B3PAsSb in Cm | GLLB-SC | hole mass (harmonic mean over directions) 0.258 m_e
H<sub>3</sub>CdSI<sub>3</sub> in P1 | LDA (remark: doubtful) | hole mass (harmonic mean over directions) 0.898 m_e